compound & symmetry & theory & incompressibility [GPa] & measured \\
\hline
Ni$_{3}$Pt$_{3}$Fe$_{2}$ & #99 & MACE-MPA-0 (machine-learned potential) & 224 & - \\
NiPdGe$_{2}$ & #11 & PET-OMat-S (machine-learned potential) & 124 & - \\
Ni$_{2}$Pt$_{3}$Co & #123 & EAM (force field) & 221 & - \\
YLuO3 & C2/m & MACE-MPA-0 (machine-learned potential) & 153 & - \\
Hf4TiSnSi2O16 & P-4m2 & MACE-MPA-0 (machine-learned potential) & 202 & - \\
CuMn$_{3}$As$_{2}$ & #99 & PET-OMat-S (machine-learned potential) & 127 & - \\
Sc8AlInN10 & P2/m & PET-OMAD-S (machine-learned potential) & 196 & - \\
ordered Si$_{0.75}$Ge$_{0.25}$SSe & #1 & PET-OMAD-S+D3(BJ) (machine-learned potential) & 27 & - \\
palladium sulfide & #131 & r2SCAN & 111 & - \\
PbCoNb & #216 & PBEsol & 160 & - \\
ordered Mg$_{0.5}$Cd$_{0.5}$SnO$_{3}$ & #146 & SevenNet-0 (machine-learned potential) & 138 & - \\
Al$_{4}$NiIr$_{2}$Ru & #47 & PBEsol & 221 & - \\
Nb$_{2}$SC & #44 & PET-MAD-S 1.6 (machine-learned potential) & 195 & - \\
Pb$_{3}$Al & #221 & LAK & 34 & - \\
ordered AlAs$_{0.25}$P$_{0.75}$ & #215 & PET-OMat-S (machine-learned potential) & 79 & - \\
Cu$_{2}$Co & #139 & PBE & 153 & - \\
GaAl$_{4}$InN$_{6}$ & #8 & PBEsol & 186 & - \\
C & Fd-3m & Tersoff (force field) & 446 & bulk modulus = 420 GPa (diamond, single crystal) \\
ordered Li$_{4}$Si$_{0.5}$Ge$_{0.5}$O$_{4}$ & #38 & rigid-ion Morse (force field) & 115 & - \\
In$_{4}$AgNi & #97 & PBE & 66 & - \\
LaSiGeTaO$_{8}$ & #119 & SevenNet-l3i5 (machine-learned potential) & 151 & - \\
NbYN$_{2}$S & #187 & PBEsol & 159 & - \\
ordered Ge$_{0.7}$Sn$_{0.3}$ & #44 & PET-OMat-S (machine-learned potential) & 48 & - \\
Nb$_{6}$C$_{2}$N & #149 & PET-MAD-S 1.6 (machine-learned potential) & 213 & - \\
gallium phosphide & - & PBE+D3 & 77 & bulk modulus = 88.8 GPa \\
Rb3KHg2O4 & Amm2 & MACE-MPA-0 (machine-learned potential) & 29 & - \\
CuSc$_{3}$S$_{3}$TeSe & #174 & PBE & 41 & - \\
Sn$_{2}$AsPCl$_{2}$ & #6 & rVV10 & 26 & - \\
VTi$_{2}$HfO$_{8}$ & #2 & SevenNet-l3i5 (machine-learned potential) & 216 & - \\
In$_{6}$P$_{4}$SbAs & #6 & PET-OMat-S (machine-learned potential) & 51 & - \\
MoFe$_{3}$ & #225 & SevenNet-0 (machine-learned potential) & 200 & - \\
ordered BeSiAs$_{0.5}$P$_{1.5}$ & #6 & SevenNet-l3i5 (machine-learned potential) & 78 & - \\